Computed values

| compound | space group | case | experiment | method | remark | result |
|---|---|---|---|---|---|---|
| Sr2MnZrO6 | Fm-3m | (210) surface | - | r²SCAN+U | - | E_surf 1.65 J/m² |
| monoclinic BGa3N4 | Cm | start: r²SCAN, carriers: holes | - | G0W0 from r²SCAN, with spin-orbit coupling where it matters, averaged at 300 K, over all directions | - | avg. mh* at the G0W0 level 0.79 m_e |
| orthorhombic Ba2O5W | Pnma | - | - | r²SCAN with independent particles and HSE06's gap, at long wavelengths | - | IPA birefringence Δn(0) in the static limit 0.036; static refractive index in the independent-particle approximation 2.06 |
| monoclinic BiP2Se6Tl | P21/c | (001) surface plane | - | r²SCAN+rVV10 | - | ionization energy 5.69 eV |
| orthorhombic Al2O5V | Cmcm | start: HSE06 | - | G0W0 from HSE06 | - | G₀W₀(HSE06) fundamental gap 2.87 eV; smallest same-spin direct gap from G0W0 on top of HSE06 2.87 eV; CBM spin splitting ΔE_CBM (G₀W₀/HSE06) 0.67 eV; energy separation between spin-up and spin-down valence band maxima from one-shot GW on HSE06 1.92 eV |
| orthorhombic ordered Sr0.5Ca0.5F2 | Cmc21 | - | - | HSE06 | - | calculated lowest direct bandgap 8.25 eV |
| chalcopyrite ZnSiAs2 | I-42d | - | refractive index = 3.19 (chalcopyrite, at 10600 nm) | r²SCAN with independent particles and HSE06's gap, at long wavelengths | - | IPA birefringence Δn(0) in the static limit 0.017; static refractive index in the independent-particle approximation 3.23 |
| rhombohedral AlAsCdSe | R3m | temperature: 300, bands: hse06, carriers: electrons, doping: 19 | - | perturbation theory (r²SCAN) | - | electronic dielectric constant supplied to AMSET 7.4 |
| CaGdO2 | R-3m | (10-14) surface | - | r2SCAN | - | E_surf 0.78 J/m² |
| monoclinic ordered PbZr0.75Ti0.25O3 | Pm | - | - | HSE06 | - | formation enthalpy -2.49 eV/atom |
| schafarzikite-type MnO4Sb2 | - | (210) surface plane | - | r2SCAN | may be polar | E_surf 0.42 J/m² |
| orthorhombic Hg3La2Sn3 | Pmmm | - | - | r²SCAN+rVV10 | - | magnetic moment per atom 0.00 μB per atom |